First-principles data

Formula  System  Functional  Remark  Partial charge of the attacked silicon from Bader analysis [e]  net Bader charge on the departing C [e]  Bader charge of the molecule-derived S [e]  Transferred-H Bader charge [e]
carbon-doped oxide (SiCOH) with two CH3 for every three Si (amorphous Si27C18O45H54 model)  reaction Si-CH3 + H2S → Si-SH + CH4 of one molecule with one Si-CH3 bond, transition state of attack on Si bonded to 3 O and 1 C, at one 1.83 Å bond chosen for a low-energy TS, the leaving C linked to 3 H and 1 Si with angles of 111°, 111° and 111° to that bond  r2SCAN+rVV10  the glass is a bond-switching model  3.14  -0.61  -0.51  0.15